First-principles data

| Crystal | Space group | Method | Result |
|---|---|---|---|
| WPt2Al4 | R-3m | r²SCAN | ρ_calc 10.35 g/cc; nearest-neighbor distance averaged over all atoms 2.541 Å; lattice constant a 4.280 Å; unit-cell parameter c 20.69 Å; ⟨dNN⟩ (W site, 14-fold coordination) 2.823 Å |
| In2SSe2 | Cc | GGA-PBEsol | ρ_calc 4.991 g/cc; nearest-neighbor distance averaged over all atoms 2.492 Å; lattice constant a 12.05 Å; cell parameter along the b axis 6.975 Å; unit-cell parameter c 7.792 Å; conventional unit cell angle β 121.5 degrees |